Computed values

Compound  Space group  Case  Functional  Result
IrPdPt2Si4  Pm  under uniaxial strain of +3% in the [001] direction, other dimensions fixed  PBE  average distance from each atom to its closest neighbor 2.439 angstrom; distance from iridium to the closest atom in its first coordination shell 2.437 angstrom; distance from iridium to the furthest atom in its first coordination sphere 3.034 angstrom
InSb3Se2Te4  -  sheet, on the lattice of BiSb3Se2Te4  PBE  average distance from each atom to its closest neighbor 2.915 angstrom; z_max − z_min of the atomic positions 6.965 angstrom; ⟨dNN⟩ (In site, 6-fold coordination) 2.951 angstrom